GeS2 with an amorphous structure, reaction S-S + NH3 → S-NH2 + H-S of one molecule with one S-S bond, at one 2.06 Å bond picked as typical, with the attacked S bonded to 1 S and 1 Ge, and the leaving S to 1 S and 1 Ge at an angle of 94° to the bond, in the product by r2SCAN+rVV10 (remark: a learned potential made the glass) → S(attacked)–S(leaving) distance 3.18 Å, internuclear distance r between the attacked sulfur and the nitrogen of the attacking molecule 1.71 Å, d(N_molecule–H_transferred) 4.21 Å, interatomic distance between the departing S and the migrating H 1.35 Å